Simulation summary

Within optB88-vdW//rev-vdW-DF2, the reaction H2O* → OH* + H* on Rh(111) precovered with 11.9 F per nm² (1.01 nm² cell) (remark: the same calculation in rev-vdW-DF2 missed its lab check on clean surfaces' barriers) is found to have a transition-state energy relative to the adsorbed reactant of 2.59 eV, a reverse reaction barrier with respect to separately adsorbed products of 0.54 eV, a TS energy vs. gas-phase reactant of 1.07 eV and a coverage-induced shift of the transition-state energy from its clean-surface value, both relative to the gas phase of 0.64 eV.

Within rev-vdW-DF2, the reaction Si2H6* → 2 SiH3* on Si-terminated tetragonal MoSi2(112) precovered with 19.4 Mo per nm² (1.24 nm² cell) (remark: this method missed its lab check on clean surfaces' barriers; the surface itself rearranges; the layer rearranges into a lower form than its reference; an adsorbed state may be short-lived; it may split as it lands; the path may rise further; only an estimate, as no saddle converged; further bonds break past the saddle) is found to have a transition-state energy relative to the adsorbed reactant of 0.19 eV.

the reaction Ru(acac)(CO)2* → Ru(CO)2* + acac* on Al/Ru-terminated RuAl(110) (acac: acetylacetonate) was studied in rev-vdW-DF2 (remark: this method missed its lab check; DFT didn't follow the whole path), where its transition-state energy relative to the adsorbed reactant equals 0.92 eV.

the reaction HfH(NH2)CpCl* → HfH(NH2)(Cp)* + Cl* on Hf/N-terminated HfN(100) was studied in r2SCAN+rVV10//rev-vdW-DF2 (remark: the same calculation in rev-vdW-DF2 missed its lab check), where its transition-state energy relative to the adsorbed reactant equals 0.38 eV.